Calculated properties

RPBE//rev-vdW-DF2 gives the reaction Ru(acac)2(CO)2* → Ru(acac)2(CO)* + CO* on Al-terminated RuAl(100) precovered with 14.9 Al per nm² (1.61 nm² cell, acac: acetylacetonate) (remark: the program warned about an electronic state; an adsorbed state may be short-lived; the layer is metastable; the reactant is unbound in this method, so this means little) an ETS − EIS, with the adsorbed reactant as initial state of 0.86 eV. PW6B95-D3(BJ)//ωB97X-D3(BJ) gives the gas-phase ligand exchange Ir(EtCp)(CO)2 + AlCl3 → IrCl(CO)2 + Al(EtCp)Cl2 (remark: not checked against measurements) a ΔHr(T = 298 K) of 136.8 kJ mol⁻¹. hybrid DFT (HSE06) gives a N atom occupying an O lattice site complexed with a Ta atom occupying a Zr lattice site in monoclinic zirconium(IV) oxide in P2₁/c, monoclinic (charge +1, spin 1/2, on the O site with 3 Zr at a mean 2.09 Å, about C1 symmetry, nucleus: O with 3 Zr at 2.03 to 2.18 Å, 2.81 Å from the atom with the most spin) (remark: this charge is never the stable one) an isotropic part of the ¹⁷O hyperfine tensor of -9.13 MHz, an anisotropic part b of the ¹⁷O hyperfine interaction (A∥ = a_iso + 2b) of -4.85 MHz, a nuclear quadrupole coupling constant of ¹⁷O of -0.79 MHz, a η_EFG of 0.88, a Voronoi atomic spin population ρ of 0.028 electrons and a site-projected net spin of s character (PAW sphere) of 0.001 electrons. DFT (r2SCAN) gives Ir diffusing by the vacancy mechanism in titanium disilicide (TiSi₂) in Cmcm, orthorhombic (Si-site substitution plus Si vacancy, a < c < b cell convention) (remark: this method missed its lab check) an activation energy for diffusion with a frozen-in vacancy concentration of 1.45 eV. optB88-vdW//rev-vdW-DF2 gives the surface reaction Rh(hfac)(CO)₂* -> Rh(hfac)(CO)* + CO* over the (211) facet of Rh precovered with 11.2 B per nm² (1.78 nm² cell, hfac: hexafluoroacetylacetonate) (remark: the same calculation in rev-vdW-DF2 missed its lab check on clean surfaces' barriers; it binds differently on the clean surface) a transition-state destabilization relative to the clean surface, both energies referenced to the gas (positive = less stable) of 0.60 eV. rev-vdW-DF2 gives the reaction Mo(CH2CHCH2)Cp(CO)2* + O* → Mo(CH2CHCH2)Cp(CO)* + CO2* on Mo(110) precovered with 4.6 O per nm² (1.75 nm² cell) (remark: this method missed its lab check on clean surfaces' barriers; the barrier may be too high, as the path starts above the reactants' lowest state) an activation energy Ea (reference: reactants adsorbed separately) of 2.59 eV. r2SCAN+rVV10//rev-vdW-DF2 predicts that the reaction CHCHCCHCH* → CHCHCCHC* + H* on Al-terminated NiAl(100) (remark: the same calculation in rev-vdW-DF2 missed its lab check) has an ETS − EIS, with the adsorbed reactant as initial state of 2.15 eV. r2SCAN+rVV10 gives one H2O molecule in La₂Si₂O₇ glass (at one cell's bottleneck, in a ring of 3 La, 1 Si and 4 O atoms, centred 1.66 Å from the nearest atom of the undisturbed glass, closest contact H to O 1.40 Å) (remark: a learned potential made the glass; bonds of the glass change; for the intact gas, which may also react with the glass) a hopping distance for the barrier crossing of 2.8 Å, a max. net displacement of a matrix atom in the diffusion jump of 1.4 Å, a single-hop migration barrier from the shallower site (coarser settings) of 0.54 eV and an ETS − E(deeper site) for that single hop at coarser settings of 1.11 eV. r2SCAN+rVV10 gives a wurtzite-phase AlN (0001) layer between two grounded Ti-terminated TiN (111) contacts (8 cation planes thick, rock-salt TiN strained to fit the film, abrupt single-domain model, with 1/3 N removed for each outermost cation at its top interface, polarized toward the top interface, at the interface that the polarization points away from) (remark: not checked against measurements) an interplanar distance from the film's interfacial cation layer to the nearest electrode plane of 2.62 Å, a buckling of the interfacial electrode plane of 0.00 Å, an areal Bader charge density of the nearer half of the electrode of 5.23 e/nm², a mean Bader charge on the outermost nitrogen atoms of the film of -2.28 e and a z(outermost N) − z(outermost cations) in the film (z pointing outward) of 0.58 Å. r2SCAN + harmonic transition-state theory gives a regular Si-O bond near the interface of Si4O5N2 on Si(001) (1.4 Å into the amorphous Si4O5N2 from interface 1, total charge 0, reaction: among the atoms of Si-O + H2O, a step that breaks O-H and forms Si-O and O-H) (remark: one path at one site in one model; a more direct path may be much lower; only H's modes are counted; no tunnelling; not checked against measurements) a factor by which the forward reaction is faster with hydrogen than with deuterium at 125 °C of 3.5, a factor by which the forward reaction is faster with hydrogen than with deuterium at 400 °C of 2.4, a reverse-rate isotope ratio, H over D, at T = 125 °C of 3.0 and a reverse-rate isotope ratio, H over D, at T = 400 °C of 2.1. PBEsol on rescaled r2SCAN geometries gives an unsupported (110) film with a thickness of 0.61 nm, made of Mo₃Al in Pm3̄n, cubic (7-atomic-layer slab, Mo-terminated on both sides, unrelaxed spacing of 0.87 Å to the subsurface Al layer) (remark: not checked against measurements) an energy per atom relative to the bulk crystal at 0 K (excess atoms referenced to Al metal) of 0.864 eV/atom and a surface energy per nominal area at 0 K (excess atoms referenced to Al metal) of 2.83 J/m². DFT (PBEsol) gives tetragonal (P42/nmc) Hf0.5Zr0.5O2 with Sr on 6.25% of the cation sites and compensating vacancies on 3.12% of the O sites (clamped to the polar phase's (001) plane at +2% biaxial strain, in its own lowest orientation, one quasi-random Hf15Zr15Sr2O62 cell) (remark: the same calculation in r2SCAN+rVV10 missed its lab check; the tetragonal cell is distorted, and is tetragonal only on average) an energy relative to the polar orthorhombic Pca2_1 film of -7.8 meV per formula unit. PBEsol ΔSCF on r2SCAN+rVV10 geometries predicts that a Cl atom (bonded to P) of intact adsorbed PCl3 on bare Ru(0001) (coverage 0.99 per nm²) (remark: its lab check passed, but had no case like this; at best metastable, as a reacted form is lower) has a Cl 2p3/2 binding energy (referenced to the Fermi level, calibrated to one measured line) of 199.04 eV. RPBE predicts that an interstitial N atom complexed with a vacancy on the Ca sublattice in calcium monosilicide (CaSi) in Cmcm, orthorhombic (remark: not checked against measurements) has a formation energy relative to the most stable N site in the extreme Ca-rich limit, where a native defect has zero formation energy of 2.45 eV, a formation energy relative to the most stable N site in the extreme Si-rich limit, where a native defect has zero formation energy of 0.22 eV and a ΔEf relative to the most stable N site (midpoint chemical potentials) of 1.33 eV. HISS predicts that an O vacancy near the interface of Al2O3 on In0.5Ga0.5As(110) (0.8 Å into the amorphous Al2O3 from interface 2, the lower (110) face of In0.5Ga0.5As against Al2O3, at a site bonded to 2 Al + 1 Ga) (remark: one site in one model; includes a wider rearrangement of the stack; not converged with the cell's size; the same calculation in HSE06 missed its lab check) has an effective electron correlation energy, U_eff, of the defect in charge state -1 of 0.42 eV. rev-vdW-DF2 gives the band of the antisymmetric Si-N stretch of NH2 bonded to two Si (mixed with the bend of NH bonded to two Si; 2 modes per cell) at the reacting site after the step N-MoF5* + NH3 → N-MoF4(NH2)* + HF (earlier: MoF6 binds at N-H and loses F as HF; one surface proton had also moved) on β-phase Si₃N₄ (0001) surface with areal densities of 6.0 NH₂/nm² and 6.0 NH/nm² (slab model with a cell area of 1.5 nm²) (remark: such values missed their lab check in r2SCAN+rVV10; the product may have lower forms; less sure, as it couples to atoms that were held) an intensity-weighted average harmonic wavenumber of 725 1/cm. harmonic transition-state theory on RPBE//rev-vdW-DF2 gives the reaction Ir(C2H4)2(Cp)* → Ir(C2H4)(Cp)* + C2H4* on Ir(111) precovered with 5.0 O per nm² (periodic surface cell of 1.61 square nanometres) (remark: may be too fast, as any rise to the separated fragments isn't counted; the reactant is unbound in this method, so this means little) a log10(k1/s⁻¹), forward step, T = 200 °C of -1.3, a log10(k1/s⁻¹), forward step, T = 300 °C of 1.6 and a log10(k1/s⁻¹), forward step, T = 400 °C of 3.5. r2SCAN+rVV10 gives the reaction B-N + H2S → B-SH + H-N of one molecule with one B-N bond in amorphous sp²-bonded BN (at one 1.51 Å bond picked as typical, with the attacked B bonded to 3 N, and the leaving N to 3 B at angles of 102° and 125° to the bond, with the molecule beside it, before it reacts) (remark: the glass is a bond-switching model) a distance between the attacked B and the leaving N of 1.51 Å, a distance between the attacked B and the S of the molecule of 3.63 Å, a S–H distance (S from the molecule, H the transferred atom) of 1.35 Å and a N(leaving)–H(transferred) distance of 4.83 Å. DFT (r2SCAN) gives antisite P on the In sublattice complexed with an interstitial H atom in zinc blende indium monophosphide in F4̄3m, cubic (charge +1, C3v symmetry, atom: the defect's H, with 1 P as neighbours) (remark: further local modes may be missing) a largest wavenumber from the one-atom partial Hessian (rest of the lattice frozen) of 2303 1/cm, a middle principal Einstein frequency of the atom with the rest of the lattice held fixed of 739 1/cm and a single-atom vibrational frequency in the softest direction with all other atoms frozen of 738 1/cm. DFT (r2SCAN) gives an O atom (bonded to 3 Ga; 2.98 Å from the defect) at an O vacancy (charge 0; the missing O was bonded to 3 Ga; nearest metals Ga at 1.5 Å, Ga at 1.6 Å, Ga at 2.3 Å, In at 3.5 Å and Ga at 3.7 Å) in amorphous InGaO_x (In/Ga = 1/5) (remark: such values missed their lab check; a learned potential made the glass) a ¹⁷O QCC (C_Q) of 5.80 MHz and a quadrupolar asymmetry of 0.64. r2SCAN-D4//ωB97X-D3(BJ) gives the gas-phase ion-pair formation e⁻ + Ti(GeH3)(NMe2)3 → Ti(NMe2)3⁺ + GeH3⁻ + e⁻ (remark: not checked against measurements) a thermochemical threshold at 0 K of 6.37 eV. ωB97M-V/SMD//B3LYP-D4 gives the fourth transition state in the aqueous cleavage of the Sn-O bond of Sn(CH3)(OH)2-OSn(OH)2CH3 (a cluster model of a tin-oxo resist) by HF2⁻ with NH4⁺ (3 further explicit waters, etchant at 1 mol/L, its parts already together, a path on which the metal first binds the new group; at this point: Sn-O breaks) a Wiberg bond order between the central Sn and the leaving O of 0.11. hybrid DFT (HSE06) predicts that polar orthorhombic (Pca21) Hf0.75Zr0.25O2 with Ca on 3.12% of the cation sites and compensating vacancies on 1.56% of the O sites (stress-free, one quasi-random Hf23Zr8CaO63 cell) (remark: not checked against measurements) has a Hill-averaged bulk modulus of 212 GPa and a VRH shear modulus of 109 GPa. PBEsol on r2SCAN+rVV10 geometries gives a free-standing (011) film of 8 cation layers cut from polar orthorhombic (Pca21) Hf0.5Zr0.5O2 (polar axis c, Hf and Zr in alternate planes, 1×2 cell, with 1 × (OH⁻ added on the positive face and H⁺ added on the negative face) per 75 Å² cell) (remark: not checked against measurements; includes the effect of the field from its faces' net charge; the bare film is only metastable) a ΔE per surface charge pair added by H₂O uptake, vs. the bare slab (negative if favorable) of -2.896 eV. r2SCAN+rVV10 gives an O atom (bonded to Mo) of intact adsorbed MoO2Cl2 on bare Pd(111) (coverage 0.95 per nm²) (remark: at best metastable, as a reacted form is lower) a bonded O–Mo distance of 1.69 Å and a height relative to the topmost heavy atom of the surface before adsorption of 3.9 Å. LDA on r2SCAN+rVV10 geometries gives a shorted Hf₀.₅Zr₀.₅O₂-based FeCAP (Pca21 phase, (001) orientation) with CoSi₂(001) electrodes terminated by silicon (8 cation planes thick, ordered alloy, fluorite-type CoSi2 strained to fit the film, abrupt single-domain model, polarization counted from cubic fluorite, with 1/2 H added for each outermost cation at its top interface, polarized toward the top interface) (remark: not checked against measurements; the electrode is strained by up to 5.1%) a Φn(top interface) − Φn(stoichiometric top interface) of -0.42 eV. RPBE//r2SCAN+rVV10 gives the reaction 1/2 N2(g) → N(surface) on initially bare Nb(110), after adsorbing 13.0 N per nm² (0.92 nm² cell) (remark: r2SCAN+rVV10 missed its lab check; a rebuilt layer, which a real surface needn't reach) a mean energy change of the reaction on going from zero to this coverage of -2.06 eV and a mean energy of reaction for raising the coverage from 9.8 per nm² to this value of -1.94 eV. HSE06//r2SCAN+rVV10 gives the removal of one surface atom as GaF3(g) on initially bare GaAs(110), after adsorbing 8.9 F per nm² (1.35 nm² cell) (remark: not checked against measurements; a rebuilt layer, which a real surface needn't reach; an upper bound) an energy required for removal at the least strongly held site found, any ligands being taken from the surface of 1.95 eV. DFT (r2SCAN) gives a vacancy of Y in cubic Y2O3 in Ia-3 (on the Y site with 6 O neighbours at a mean 2.28 Å, net spin 0 μB at charge -1 and 1 μB at charge -2, in a metastable form at charge -2) (remark: one charge is never the lowest (negative U); from an extrapolated curve; such values missed their lab check) a structural relaxation energy of the q = -1 state from the atomic positions of the q = -2 state of 1.00 eV and a structural relaxation energy of the q = -2 state from the atomic positions of the q = -1 state of 4.19 eV. ωB97M-V/C-PCM//B3LYP-D4 gives the aqueous reaction Si(CH3)2(OSiH3)(C(CH3)3) + HF → SiF(CH3)2(C(CH3)3) + SiH3(OH) (undissociated solutes at 1 mol L⁻¹ in pure water, no explicit solvent molecules) (remark: checked against only a few measurements) a reaction free energy at 25 °C of -33.5 kJ mol⁻¹. LC-ωPBE-D3(BJ)/SMD//B3LYP-D4 with no outer waters gives the aqueous conversion of [Ce(C3H3O4)(H2O)7]³⁺ (tricapped trigonal prismatic, singlet, ligand bound by 2 carboxyl O, protonated at carboxyl O) to [Ce(C3H3O4)(H2O)8]³⁺ (tricapped trigonal prismatic, singlet, ligand bound by 1 carboxyl O, protonated at carboxyl O) (balanced by liquid water; ligand, in any protonation state: malonate) (remark: not checked against measurements) a ΔG° at 25 °C of 10.5 kJ mol⁻¹. r2SCAN on HSE06 geometries gives an interstitial Co atom in α-aluminum(III) oxide in R3̄c, rhombohedral (charge +2, spin 3/2, about Ci symmetry, nucleus: Al with 6 O at 1.83 to 2.01 Å, 3.69 Å from the atom with the most spin, mean of 2 alike) (remark: the isotropic part lacks core polarization) an a_iso(²⁷Al) of 1.30 MHz and a ²⁷Al anisotropic hyperfine constant b (A∥ = a + 2b) of 0.47 MHz.